Q: What does hybrid DFT (HSE06) give for tetragonal Cs₂SrMgF₆ (P4/mmm)?
A: The computed lowest direct bandgap is 8.66 eV and the computed Eg^SOC is 8.59 eV.

Q: What does r²SCAN+U+rVV10 give for monoclinic NaCaMnCl₅ (C2/c)?
A: The ΔEf is -2.09 eV per atom.